Crystal & System & Theory & Remark & Result \\
\hline
the reaction SiH2OC(CH3)(CHC(CH3)(O))* → SiHOC(CH3)(CHC(CH3)(O))* + H* on Co(0001) & - & r2SCAN+rVV10//rev-vdW-DF2 & the same calculation in rev-vdW-DF2 missed its lab check; the barrier may be far too high, as the path may not begin at the reactant's lowest pose & E$_{TS}$ − E$_{IS}$, with the adsorbed reactant as initial state 0.41 eV \\
Ru(0001): cyclo[C(CH$_2$CH$_3$)CH$_2$CH$_2$CH$_2$CH$_2$]* → cyclo[C(CH$_2$CH$_3$)CH$_2$CH$_2$CH$_2$CH]* + H* & - & r2SCAN+rVV10//rev-vdW-DF2 & the same calculation in rev-vdW-DF2 missed its lab check; the saddle is mainly another motion than the bond's breaking & E$_{TS}$ − E$_{IS}$, with the adsorbed reactant as initial state 0.21 eV \\
the reaction CH3CH2CH2* → CH3CHCH2* + H* on Si-terminated PtSi(011) (axes b < a < c) & - & optB88-vdW//rev-vdW-DF2 & the same calculation in rev-vdW-DF2 missed its lab check & E$_{TS}$ − E$_{IS}$, with the adsorbed reactant as initial state 1.31 eV \\
decomposition of adsorbed SiH$_2$OC(CF$_3$)(CHC(CF$_3$)(O)) to adsorbed hfac and SiH$_2$ on Ir(211) & hfac: hexafluoroacetylacetonate & RPBE//rev-vdW-DF2 & a pose with a barely broken bond is lower & E$_{TS}$ − E$_{IS}$, with the adsorbed reactant as initial state 1.06 eV \\
the reaction SiHBr2* → SiHBr* + Br* on Si/Ti-terminated C54-TiSi2(131) (axes a < b < c) & - & RPBE//rev-vdW-DF2 & - & E$_{TS}$ − E$_{IS}$, with the adsorbed reactant as initial state 0.07 eV \\
H elimination from cyclo[CH$_2$CH$_2$CH$_2$CH$_2$CH$_2$CH$_2$CH$_2$CH$_2$]* to give cyclo[CH$_2$CH$_2$CH$_2$CH$_2$CH$_2$CH$_2$CH$_2$CH]* + H* on the Si-terminated (011) face of IrSi (b < a < c) & - & rev-vdW-DF2 & this method missed its lab check & E$_{TS}$ − E$_{IS}$, with the adsorbed reactant as initial state 1.01 eV; E$_{TS}$ relative to the gas-phase reactant 0.38 eV \\
CH$_2$NH(ads) → CH$_2$N(ads) + H(ads) on hexagonal MoSi$_2$(10-11) (Si termination) & - & RPBE//rev-vdW-DF2 & - & E$_{TS}$ − E$_{IS}$, with the adsorbed reactant as initial state 1.38 eV; E$_{TS}$ relative to the gas-phase reactant 0.05 eV \\
CH$_2$CHCHC(a) → CHCHCHC(a) + H(a) on NiAl(110)-Al/Ni & - & rev-vdW-DF2 & this method missed its lab check & E$_{TS}$ − E$_{IS}$, with the adsorbed reactant as initial state 0.53 eV \\